Simulation summary

Task: estimate the HSE result for a Ge dangling bond (backed by three O) with As in place of the Ge near the interface of GeO2 on Ge(001) (a-GeO2 side of interface 2, d = 3.6 Å) (remark: one site in one model; shallow levels aren't counted).
Answer: charge state stable for all Fermi levels in the Ge band gap 0.00 e

Task: estimate the HSE result for V_O defect in the interface region of SiO2 on Ge(001) (within a-SiO2, 4.0 Å beyond interface 2, first shell of 2 Si) (remark: one site in one model; shallow levels aren't counted).
Answer: charge state stable for all Fermi levels in the Ge band gap 0.00 e